DFT results

1. adsorbed Pt monomer on clean ZrO2(-111) (monoclinic phase): r2SCAN+rVV10 (remark: this method missed its lab check on metal adatoms; one such structure, met by chance) adsorption energy of the atom from vacuum, after it has incorporated into or reconstructed the surface -3.939 eV
2. lone Co adatom on the Cu-alloyed Al(111) surface, with Cu in 25% of top-layer sites: r2SCAN+rVV10 (remark: this method missed its lab check on metal adatoms; a lower site may have been missed; functionals disagree on its spin; the added element's arrangement is assumed; one such structure, met by chance) adsorption energy of the atom from vacuum, after it has incorporated into or reconstructed the surface -4.938 eV
3. lone Ru adatom on stepped Au(111) at the B step (triangular microfacet): r2SCAN+rVV10 (remark: this method missed its lab check on metal adatoms; probably depends on the cell's size; one such structure, met by chance) adsorption energy of the atom from vacuum, after it has incorporated into or reconstructed the surface -4.458 eV
4. lone Ir adatom on stepped Ag(111) at the B step (triangular microfacet): r2SCAN+rVV10 (remark: this method missed its lab check on metal adatoms; functionals disagree on its spin; one such structure, met by chance) adsorption energy of the atom from vacuum, after it has incorporated into or reconstructed the surface -5.565 eV
5. lone Ir adatom on stepped Hf(0001) at the B step (triangular microfacet): DFT-PBEsol (remark: the same calculation in r2SCAN+rVV10 missed its lab check on metal adatoms; one such structure, met by chance) adsorption energy of the atom from vacuum, after it has incorporated into or reconstructed the surface -10.104 eV
6. lone Mg adatom on Cl/Si(111) with every first-layer Si atom bearing one Cl: r2SCAN+rVV10 (remark: this method missed its lab check on metal adatoms; one such structure, met by chance) adsorption energy of the atom from vacuum, after it has incorporated into or reconstructed the surface -2.614 eV